compound  symmetry  system  functional  remark  result
SiSe2F5  C2/m  +1.5% shear strain between [100] and [010]  r2SCAN+D3(BJ)  without LO-TO splitting  maximum zone-center phonon frequency (no LO-TO splitting) 829 cm^-1
NaBaSb  F-43m  -  DFT-PBEsol  -  volume 39.9 Å³ per atom
magnesium wolframate (MgWO4)  I4_1/a  -  PET-OMat-S (machine-learned potential)  -  highest phonon frequency at q = 0 for the cell used in the calculation 839.0 cm^-1
BaZn2AlGe  Imm2  -  DFT-PBEsol  -  electron-phonon resistivity at 300 K 26.6 μΩ cm
Al3Ga2PAs4  Imm2  at 2 GPa  DFT-PBEsol  -  calculated Eg^dir 1.300 eV
Zr8LiPdAg2  I4/mmm  +1.5% shear strain between [100] and [001]  DFT (r2SCAN)  -  calculated band-gap energy 0.00 eV
AgFeI4  I-4  -  MACE-MPA-0 (machine-learned potential)  not the ground state  C44 5.16 GPa; Voigt-Reuss-Hill Poisson ratio ν_VRH 0.238; polycrystalline P-wave velocity 1.555 km s⁻¹; transverse acoustic velocity vT in polycrystalline form 0.911 km s⁻¹; elastic Debye temperature θD 86.04 K
magnesium telluride (MgTe)  R-3m  +2% uniaxial strain along [11-20], other dimensions held  r2SCAN+rVV10  -  ΔE vs. the undeformed cell 2.245 meV per atom; σ_uniaxial (tensile > 0) 1.107 GPa